{"compound": "MnPaO5", "space_group": "C2/c", "method": "r²SCAN", "minimum Mn–O interatomic distance [Å]": 1.86, "minimum Pa–O interatomic distance [Å]": 2.03}
{"compound": "orthorhombic Y2PO", "space_group": "Pmmn, No. 59", "method": "r²SCAN", "mean atoms-in-molecules (AIM) basin volume for Y [Å³]": 15.6, "mean atoms-in-molecules (AIM) basin volume for P [Å³]": 33.5, "mean atoms-in-molecules (AIM) basin volume for O [Å³]": 15.4}
{"compound": "tetragonal NiTiMoO6", "space_group": "P42nm, No. 102", "method": "HSE", "calculated VBM–CBM gap [eV]": 2.63}
{"compound": "TaCrGe", "space_group": "Pnma", "method": "r²SCAN", "maximum ρλ over the transport axes [×10⁻¹⁶ Ω m²]": 64.6}
{"compound": "tetragonal BaTa5O8", "space_group": "P4/m, No. 83", "method": "r²SCAN", "shear modulus G [GPa]": 97.9, "Young's modulus [GPa]": 252, "ν": 0.29, "theoretical density [g cm⁻³]": 10.8, "bulk modulus under hydrostatic loading [GPa]": 196, "universal anisotropic index": 1.1}
{"compound": "orthorhombic CsBF4", "space_group": "Pnma, No. 62", "method": "r²SCAN", "bandgap pressure coefficient αP [meV/GPa]": 245, "calculated dE_g/d ln V [eV]": -3.97, "calculated dE_g^dir/d ln V [eV]": -4.40, "bulk modulus under hydrostatic loading [GPa]": 16.2}
{"compound": "tetragonal YAu2Si2", "space_group": "P4/nmm, No. 129", "method": "r²SCAN", "N(EF) with SOC [per eV per atom]": 0.30}
{"compound": "trigonal Ag2GaAl2", "space_group": "P-3m1, No. 164", "method": "r²SCAN", "CIELAB lightness L*": 95, "CIE 1976 a* coordinate": -1, "b*": 1, "CIELAB chroma": 1}
{"compound": "monoclinic Na3CrPu2Te6", "space_group": "C2/m, No. 12", "method": "r²SCAN+rVV10", "net magnetic moment μ [μB per atom]": 1.08}
{"compound": "tetragonal HfPd9In2", "space_group": "P4/mmm, No. 123", "method": "r²SCAN", "shear modulus G [GPa]": 57.2, "Young's modulus [GPa]": 154, "ν": 0.35, "theoretical density [g cm⁻³]": 11.9, "bulk modulus under hydrostatic loading [GPa]": 168, "universal anisotropic index": 1.2}
{"compound": "tetragonal Zr3NbPd12", "space_group": "P4/mmm, No. 123", "method": "r²SCAN", "minimum Nb–Pd interatomic distance [Å]": 2.80, "dNN(Pd–Pd) [Å]": 2.80, "minimum Zr–Pd interatomic distance [Å]": 2.81}
{"compound": "Sc2H4S", "space_group": "R-3m", "method": "r²SCAN", "interband part of Im ε(ω) at a photon energy of 3 eV": 4.5, "interband part of Im ε(ω) at a photon energy of 5 eV": 8.8}
{"compound": "orthorhombic Mg2PdPt5", "space_group": "Pbam, No. 55", "method": "r²SCAN", "real part of the dielectric function at 633 nm": -8.2, "ε″(633 nm)": 22}
{"compound": "monoclinic K2CaP2O7", "space_group": "P21/c, No. 14", "method": "r²SCAN", "electron mass 4° off the ab-plane normal [m_0]": 0.52, "electron effective mass along b [m_0]": 0.56, "electron effective mass at 4° from the a axis [m_0]": 0.58}
{"compound": "orthorhombic Ru6ZnSi5", "space_group": "Immm, No. 71", "method": "r²SCAN", "plasma frequency [eV]": 5.86, "Fermi velocity vF (rms) [×10⁵ m/s]": 8.85, "interconnect figure of merit ρλ [×10⁻¹⁶ Ω m²]": 13.2, "lowest plasma frequency ωp [eV]": 5.41, "plasma frequency along the direction where it is highest [eV]": 6.15, "electrical resistivity times electron mean free path (ρ·λ) for transport along the best axis [×10⁻¹⁶ Ω m²]": 12.1}
{"compound": "CaSc2Se4", "space_group": "Cmcm", "method": "r²SCAN", "bandgap pressure coefficient αP [meV/GPa]": -45.6, "calculated dE_g/d ln V [eV]": 2.96, "calculated dE_g^dir/d ln V [eV]": 1.88, "bulk modulus under hydrostatic loading [GPa]": 65.0}
{"compound": "Li2PaS3", "space_group": "C2/m", "method": "r²SCAN", "energy above the ground-state hull [meV atom⁻¹]": 0.0, "energy of cohesion [eV/atom]": 4.79, "theoretical density [g cm⁻³]": 4.57, "formation enthalpy with spin-orbit coupling [eV/atom]": -1.725}
{"compound": "trigonal TlCdPuCl6", "space_group": "P-31c, No. 163", "method": "r²SCAN+rVV10", "formation energy [eV/atom]": -1.82}
{"compound": "ErNiGa", "space_group": "Pnma", "method": "r²SCAN", "bulk modulus [GPa]": 105}
{"compound": "C18H10Cl2N2", "space_group": "P21/c", "method": "r²SCAN+rVV10", "splitting of the top two valence bands [eV]": 0.00}
{"compound": "rhombohedral Tl3CeBi3S8", "space_group": "R-3m, No. 166", "method": "r²SCAN+rVV10 shifted to the HSE06 gap", "long-wavelength refractive index": 3.08, "optical permittivity ε_opt": 9.46, "RI at 589 nm": 3.57, "long-wavelength refractive-index anisotropy": 0.052, "birefringence at 589 nm": 0.080, "lowest photon energy with direct absorption coefficient α_dir ≥ 1 μm⁻¹ [eV]": 1.61}
{"compound": "hexagonal Zr5NiSb3", "space_group": "P63/mcm, No. 193", "method": "r²SCAN", "formation energy [eV/atom]": -0.80}
{"compound": "tetragonal RbTl2Ni2F7", "space_group": "I4/mmm, No. 139", "method": "r²SCAN+U", "net magnetic moment μ [μB per atom]": 0.00}
{"compound": "monoclinic KAgBeF5", "space_group": "C2/c, No. 15", "method": "HSE", "highest Ag on-site moment magnitude within atom-centered spheres [μB]": 0.61}